dissociation of adsorbed Al(CH₃)₃ into adsorbed Al(CH₃)₂ and CH₃ on the Al/Ir-terminated IrAl(110) surface already bearing 7.8 CH₃ per nm², in-plane cell area 1.02 nm² | harmonic transition-state theory on optB88-vdW//rev-vdW-DF2 (remark: the same calculation in rev-vdW-DF2 missed its lab check on clean surfaces' barriers; an adsorbed state may be short-lived; the surface itself rearranges; the layer rearranges into a higher form than its reference, and a lower one may exist; getting through the layer probably has a higher barrier; no saddle was found on the path) | log10 of the forward rate constant in s⁻¹ at 200 °C -10.6 | log10 of the forward rate constant in s⁻¹ at 300 °C -7.0 | log10 of the forward rate constant in s⁻¹ at 400 °C -4.5 | log10 of the reverse reaction rate per site in s⁻¹ at unit coverages and 300 °C 9.5
CH₂CCHCCH* → CH₂CCHCC* + H* step on a η2-CuAl(001) slab with Al/Cu termination, Miller indices referred to axes b < c < a | harmonic transition-state theory on RPBE//rev-vdW-DF2 | log10 of the forward rate constant in s⁻¹ at 200 °C 3.5 | log10 of the forward rate constant in s⁻¹ at 300 °C 5.3 | log10 of the forward rate constant in s⁻¹ at 400 °C 6.5 | log10 of the reverse reaction rate per site in s⁻¹ at unit coverages and 300 °C 5.1 | log10 of the reaction probability per gas-surface collision at 300 °C 0.0
reaction Cu(CH3)* → Cu* + CH3* on Al/Cu-terminated θ-CuAl2(101) | harmonic transition-state theory on RPBE//rev-vdW-DF2 | log10 of the forward rate constant in s⁻¹ at 200 °C 12.8 | log10 of the forward rate constant in s⁻¹ at 300 °C 12.8 | log10 of the forward rate constant in s⁻¹ at 400 °C 12.8 | log10 of the reverse reaction rate per site in s⁻¹ at unit coverages and 300 °C 9.4
reaction RuCl₂(CO)₃* + Si* → RuCl(CO)₃* + SiCl* on Ru(0001) precovered with 12.6 Si per nm², in-plane cell area 1.59 nm² | harmonic transition-state theory on rev-vdW-DF2 (remark: this method missed its lab check on clean surfaces' barriers; the surface itself rearranges; an adsorbed state may be short-lived; it may split as it lands; the layer has a lower arrangement that the search missed; the barrier may be far too high, as the path may not begin at the reactant's lowest pose; the search may have missed a lower arrangement of the layer; may be too fast, as any rise to the separated fragments isn't counted) | log10 of the forward rate constant in s⁻¹ at 200 °C, per site at unit coverages 2.9 | log10 of the forward rate constant in s⁻¹ at 300 °C, per site at unit coverages 4.5 | log10 of the forward rate constant in s⁻¹ at 400 °C, per site at unit coverages 5.7
reaction Ru(Me-amd)2(CO)2* → Ru(CH3NC(CH3)NCH2)(Me-amd)(CO)2* + H* on Al/Ru-terminated RuAl(110), Me-amd: N,N'-dimethylacetamidinate | harmonic transition-state theory on rev-vdW-DF2 (remark: this method missed its lab check on barriers) | log10 of the forward rate constant in s⁻¹ at 200 °C 10.9 | log10 of the forward rate constant in s⁻¹ at 300 °C 11.3 | log10 of the forward rate constant in s⁻¹ at 400 °C 11.5 | log10 of the reverse reaction rate per site in s⁻¹ at unit coverages and 300 °C 2.4 | log10 of the reaction probability per gas-surface collision at 300 °C 0.0
the reaction cyclo[CCH(O)CH2CH2CCHCHCH]* → CHCHCCH(O)CH2CH2CCH* on Rh(100) | harmonic transition-state theory on optB88-vdW//rev-vdW-DF2 (remark: the same calculation in rev-vdW-DF2 missed its lab check on barriers) | log10 of the forward rate constant in s⁻¹ at 200 °C 5.1 | log10 of the forward rate constant in s⁻¹ at 300 °C 6.5 | log10 of the forward rate constant in s⁻¹ at 400 °C 7.6 | 300 °C reverse rate constant, log10(k/s⁻¹) 1.6
reaction Al(CH3)* → Al* + CH3* on Al-terminated Al3Ti(110) precovered with 10.7 C per nm², in-plane cell area 1.4 nm² | harmonic transition-state theory on rev-vdW-DF2 (remark: this method missed its lab check on clean surfaces' barriers; the surface itself rearranges; the layer has a lower arrangement that the search missed; the saddle has no imaginary mode on a rigid slab; may include a further rebuilding of the surface) | log10 of the forward rate constant in s⁻¹ at 200 °C 5.2 | log10 of the forward rate constant in s⁻¹ at 300 °C 6.4 | log10 of the forward rate constant in s⁻¹ at 400 °C 7.2
the reaction cyclo[CH(SiI3)CHCHCHCH]* → cyclo[CH(SiI2)CHCHCHCH]* + I* on Mo/Si-terminated tetragonal MoSi2(110) | harmonic transition-state theory on r²SCAN+rVV10//rev-vdW-DF2 (remark: the same calculation in rev-vdW-DF2 missed its lab check on barriers; an earlier saddle may be higher) | log10 of the forward rate constant in s⁻¹ at 200 °C 9.4 | log10 of the forward rate constant in s⁻¹ at 300 °C 9.8 | log10 of the forward rate constant in s⁻¹ at 400 °C 10.0 | log10 of the reverse reaction rate per site in s⁻¹ at unit coverages and 300 °C -3.2 | log10 of the reaction probability per gas-surface collision at 300 °C 0.0
surface reaction CH₃NC(CH₃)NCH₂(a) → CH₃NC(CH₃)N(a) + CH₂(a) on (Sc,Si)-terminated ScSi(010) in the c < a < b axis convention | harmonic transition-state theory on rev-vdW-DF2 (remark: this method missed its lab check on barriers) | log10 of the forward rate constant in s⁻¹ at 200 °C 0.5 | log10 of the forward rate constant in s⁻¹ at 300 °C 2.9 | log10 of the forward rate constant in s⁻¹ at 400 °C 4.5 | log10 of the reverse reaction rate per site in s⁻¹ at unit coverages and 300 °C 0.2 | log10 of the reaction probability per gas-surface collision at 300 °C 0.0
hydrogen transfer from cyclo[CH₂CH₂CH₂CH₂CH₂]* to the Al-terminated D0_23-ZrAl₃(110) surface, giving cyclo[CH₂CH₂CH₂CH₂CH]* + H* | harmonic transition-state theory on rev-vdW-DF2 (remark: this method missed its lab check on barriers) | log10 of the forward rate constant in s⁻¹ at 200 °C -0.3 | log10 of the forward rate constant in s⁻¹ at 300 °C 1.8 | log10 of the forward rate constant in s⁻¹ at 400 °C 3.3 | log10 of the reverse reaction rate per site in s⁻¹ at unit coverages and 300 °C 3.3 | log10 of the reaction probability per gas-surface collision at 300 °C -10.5
reaction Ir(EtCp)(CO)2* + O* → Ir(EtCp)(CO)* + CO2* on Ir(111) precovered with 7.4 O per nm², in-plane cell area 1.61 nm² | harmonic transition-state theory on rev-vdW-DF2 (remark: this method missed its lab check on clean surfaces' barriers; may be too fast, as any rise to the separated fragments isn't counted) | log10 of the forward rate constant in s⁻¹ at 200 °C, per site at unit coverages -6.2 | log10 of the forward rate constant in s⁻¹ at 300 °C, per site at unit coverages -2.8 | log10 of the forward rate constant in s⁻¹ at 400 °C, per site at unit coverages -0.5
elementary step SiBr₂Cl* → SiBrCl* + Br* on the Si-terminated (210) surface of HfSi (cell with b < c < a) | harmonic transition-state theory on r²SCAN+rVV10//rev-vdW-DF2 (remark: the same calculation in rev-vdW-DF2 missed its lab check on barriers) | log10 of the forward rate constant in s⁻¹ at 200 °C 11.7 | log10 of the forward rate constant in s⁻¹ at 300 °C 11.8 | log10 of the forward rate constant in s⁻¹ at 400 °C 12.0 | log10 of the reverse reaction rate per site in s⁻¹ at unit coverages and 300 °C 9.0
dissociation of adsorbed Si₃H₈ into adsorbed SiH₃SiH₂ and SiH₃ on the Si-terminated (112) surface of tetragonal WSi₂ carrying 14.5 F atoms per nm², in-plane cell area 1.24 nm² | harmonic transition-state theory on rev-vdW-DF2 (remark: this method missed its lab check on clean surfaces' barriers; the surface itself rearranges; the layer rearranges into a lower form than its reference; the layer has a lower arrangement that the search missed; counts from the reactant's rearranged layer; may include a further rebuilding of the surface; a lower path may have been missed; only an estimate, as no saddle converged) | log10 of the forward rate constant in s⁻¹ at 200 °C -16.2 | log10 of the forward rate constant in s⁻¹ at 300 °C -11.6 | log10 of the forward rate constant in s⁻¹ at 400 °C -8.3
reaction SiH2Cl2* → SiH2Cl* + Cl* on Si-terminated IrSi(011) (axes b < a < c) precovered with 2.5 CH2CHCH2 per nm², in-plane cell area 1.57 nm² | harmonic transition-state theory on r²SCAN+rVV10//rev-vdW-DF2 (remark: the same calculation in rev-vdW-DF2 missed its lab check on clean surfaces' barriers; DFT didn't follow the whole path) | log10 of the forward rate constant in s⁻¹ at 200 °C 7.4 | log10 of the forward rate constant in s⁻¹ at 300 °C 8.0 | log10 of the forward rate constant in s⁻¹ at 400 °C 8.5 | log10 of the reverse reaction rate per site in s⁻¹ at unit coverages and 300 °C -5.4 | log10 of the reactive sticking coefficient at 300 °C, neglecting site blocking by the layer -4.6
dissociation of adsorbed Mo((CH₃)₃CN)2Cl₂ into Mo((CH₃)₃CN)Cl₂* plus (CH₃)₃CN* on molybdenum ((110) facet) preloaded with 14.3 Zn per square nanometre, in-plane cell area 1.75 nm² | harmonic transition-state theory on rev-vdW-DF2 (remark: this method missed its lab check on clean surfaces' barriers; an adsorbed state may be short-lived; the barrier may be far too high, as the top wasn't joined to the reactant; no saddle, as the path falls straight to the products; may be too fast, as any rise to the separated fragments isn't counted) | log10 of the forward rate constant in s⁻¹ at 200 °C 0.1 | log10 of the forward rate constant in s⁻¹ at 300 °C 2.2 | log10 of the forward rate constant in s⁻¹ at 400 °C 3.7
reaction Hf(cyclo[CCHCHCHCH])(NH)* → Hf(cyclo[CCHCHCHCH])* + NH* on Hf/N-terminated HfN(100) | harmonic transition-state theory on RPBE//rev-vdW-DF2 | log10 of the forward rate constant in s⁻¹ at 200 °C -12.4 | log10 of the forward rate constant in s⁻¹ at 300 °C -8.1 | log10 of the forward rate constant in s⁻¹ at 400 °C -5.1 | log10 of the reverse reaction rate per site in s⁻¹ at unit coverages and 300 °C 7.4
reaction TiCpCl3* + SiH3* → TiCpCl2* + SiH3Cl* on Si-terminated C49-TiSi2(021) (axes a < c < b) | harmonic transition-state theory on rev-vdW-DF2 (remark: this method missed its lab check on barriers; an adsorbed state has a lower form, perhaps behind a barrier; a lower minimum lies just before the saddle; only an estimate, as no saddle converged) | log10 of the forward rate constant in s⁻¹ at 200 °C, per site at unit coverages -0.7 | log10 of the forward rate constant in s⁻¹ at 300 °C, per site at unit coverages 1.7 | log10 of the forward rate constant in s⁻¹ at 400 °C, per site at unit coverages 3.4
Al(CH₃)₃Cl* → Al(CH₃)₂Cl* + CH₃* on Al-terminated NiAl(100) | harmonic transition-state theory on optB88-vdW//rev-vdW-DF2 (remark: the same calculation in rev-vdW-DF2 missed its lab check on barriers; a bond is so stretched that an adsorbate may be little more than its pieces) | log10 of the forward rate constant in s⁻¹ at 200 °C 11.1 | log10 of the forward rate constant in s⁻¹ at 300 °C 11.3 | log10 of the forward rate constant in s⁻¹ at 400 °C 11.4
the reaction AlHF2* → AlHF* + F* on Pt(111) | harmonic transition-state theory on r²SCAN+rVV10//rev-vdW-DF2 (remark: the same calculation in rev-vdW-DF2 missed its lab check on barriers; no saddle was found on the path) | log10 of the forward rate constant in s⁻¹ at 200 °C 0.1 | log10 of the forward rate constant in s⁻¹ at 300 °C 2.5 | log10 of the forward rate constant in s⁻¹ at 400 °C 4.2 | log10 of the reverse reaction rate per site in s⁻¹ at unit coverages and 300 °C 13.1 | log10 of the reaction probability per gas-surface collision at 300 °C -2.6
reaction Co(iPr-amd)2* → Co(iPr-amd)* + iPr-amd* on Si-terminated CoSi2(111) precovered with 6.1 H per nm², 1.49 nm² cell, iPr-amd: N,N'-diisopropylacetamidinate | harmonic transition-state theory on RPBE//rev-vdW-DF2 (remark: the barrier may be far too high, as the path may not begin at the reactant's lowest pose; a lower path may have been missed; may be too fast, as any rise to the separated fragments isn't counted; may be bound too weakly, as this method favours another spin; the reactant is unbound in this method, so this means little) | log10 of the forward rate constant in s⁻¹ at 200 °C 2.2 | log10 of the forward rate constant in s⁻¹ at 300 °C 3.9 | log10 of the forward rate constant in s⁻¹ at 400 °C 5.1
the reaction H2* → 2 H* on Si-terminated NiSi2(111) precovered with 9.5 Cl per nm², 1.15 nm² cell | harmonic transition-state theory on r²SCAN+rVV10//rev-vdW-DF2 (remark: the same calculation in rev-vdW-DF2 missed its lab check on clean surfaces' barriers; the surface itself rearranges; DFT didn't follow the whole path) | log10 of the forward rate constant in s⁻¹ at 200 °C 0.4 | log10 of the forward rate constant in s⁻¹ at 300 °C 2.0 | log10 of the forward rate constant in s⁻¹ at 400 °C 3.2 | log10 of the reverse reaction rate per site in s⁻¹ at unit coverages and 300 °C 2.9 | log10 of the reactive sticking coefficient at 300 °C, neglecting site blocking by the layer -9.8
the reaction MoOCl4* → MoOCl3* + Cl* on Si-terminated Mo3Si(110) precovered with 14.8 O per nm², 1.35 nm² cell | harmonic transition-state theory on optB88-vdW//rev-vdW-DF2 (remark: the same calculation in rev-vdW-DF2 missed its lab check on clean surfaces' barriers; the surface itself rearranges; an adsorbed state may be short-lived; only a state on top of the layer, and a chemisorbed one may have been missed; it may split as it lands; the layer has a lower arrangement that the search missed; the layer rearranges into a higher form than its reference, and a lower one may exist; may be too fast, as any rise to the separated fragments isn't counted) | log10 of the forward rate constant in s⁻¹ at 200 °C 6.7 | log10 of the forward rate constant in s⁻¹ at 300 °C 7.6 | log10 of the forward rate constant in s⁻¹ at 400 °C 8.3
SiHCl₃(ad) → SiCl₃(ad) + H(ad) on Ni/Si-terminated NiSi(111) precovered with CH₂CHCH₂ at 1.7 × 10¹⁴ cm⁻², in-plane cell area 1.16 nm² | harmonic transition-state theory on r²SCAN+rVV10//rev-vdW-DF2 (remark: the same calculation in rev-vdW-DF2 missed its lab check on clean surfaces' barriers; may be too fast, as any rise to the separated fragments isn't counted) | log10 of the forward rate constant in s⁻¹ at 200 °C 10.8 | log10 of the forward rate constant in s⁻¹ at 300 °C 11.0 | log10 of the forward rate constant in s⁻¹ at 400 °C 11.1
the reaction SiF2CH3* → CH3* + SiF2* on Si/Ti-terminated Ti5Si3(0001) | harmonic transition-state theory on RPBE//rev-vdW-DF2 (remark: the program warned about an electronic state) | log10 of the forward rate constant in s⁻¹ at 200 °C -3.3 | log10 of the forward rate constant in s⁻¹ at 300 °C -0.4 | log10 of the forward rate constant in s⁻¹ at 400 °C 1.6 | log10 of the reverse reaction rate per site in s⁻¹ at unit coverages and 300 °C 0.2
dissociation of adsorbed AlH(CH₃)₂Cl into AlH(CH₃)₂* and Cl* on Al-terminated Ni₂Al₃(101̄1) | harmonic transition-state theory on r²SCAN+rVV10//rev-vdW-DF2 (remark: the same calculation in rev-vdW-DF2 missed its lab check on barriers; an earlier saddle may be higher) | log10 of the forward rate constant in s⁻¹ at 200 °C 11.6 | log10 of the forward rate constant in s⁻¹ at 300 °C 11.7 | log10 of the forward rate constant in s⁻¹ at 400 °C 11.7 | log10 of the reverse reaction rate per site in s⁻¹ at unit coverages and 300 °C 10.4
the reaction Ni(Me-amd)2* → Ni(Me-amd)* + Me-amd* on Ni(111), Me-amd: N,N'-dimethylacetamidinate | harmonic transition-state theory on RPBE//rev-vdW-DF2 (remark: the barrier may be too low, as DFT didn't follow the whole path; the reactant is unbound in this method, so this means little) | log10 of the forward rate constant in s⁻¹ at 200 °C 12.1 | log10 of the forward rate constant in s⁻¹ at 300 °C 12.7 | log10 of the forward rate constant in s⁻¹ at 400 °C 13.1
the reaction TaCp2* → Ta(cyclo[CCHCHCHCH])(Cp)* + H* on N-terminated ε-TaN(10-11) | harmonic transition-state theory on RPBE//rev-vdW-DF2 (remark: the barrier may be too low, as DFT didn't follow the whole path; the barrier may be far too high, as the path may not begin at the reactant's lowest pose) | log10 of the forward rate constant in s⁻¹ at 200 °C 8.8 | log10 of the forward rate constant in s⁻¹ at 300 °C 9.7 | log10 of the forward rate constant in s⁻¹ at 400 °C 10.4
Si₂Cl₆(ad) → 2 SiCl₃(ad) on Si-terminated NbSi₂(101̄2), precovered with 3.9 Si per nm², in-plane cell area 1.53 nm² | harmonic transition-state theory on rev-vdW-DF2 (remark: this method missed its lab check on clean surfaces' barriers; the search may have missed a lower arrangement of the layer; DFT didn't follow the whole path) | log10 of the forward rate constant in s⁻¹ at 200 °C 8.3 | log10 of the forward rate constant in s⁻¹ at 300 °C 9.0 | log10 of the forward rate constant in s⁻¹ at 400 °C 9.5 | log10 of the reaction probability per gas-surface collision at 300 °C -3.1
SiH₄(ad) → SiH₃(ad) + H(ad) on Co/Si-terminated CoSi(100) precovered with PF₃ at 4.3 × 10¹⁴ cm⁻², in-plane cell area 1.17 nm² | harmonic transition-state theory on RPBE//rev-vdW-DF2 | log10 of the forward rate constant in s⁻¹ at 200 °C 11.2 | log10 of the forward rate constant in s⁻¹ at 300 °C 11.5 | log10 of the forward rate constant in s⁻¹ at 400 °C 11.7 | log10 of the reverse reaction rate per site in s⁻¹ at unit coverages and 300 °C 12.7 | log10 of the reactive sticking coefficient at 300 °C, neglecting site blocking by the layer -2.6